DFT results

At the PET-OMAD-S (machine-learned potential) level, gamma-TiCu (P4/nmm) (+1.5% shear strain between [100] and [001]) shows a minimum optical phonon frequency ω_min at the Γ point (imaginary modes negative) of 174.3 cm-1.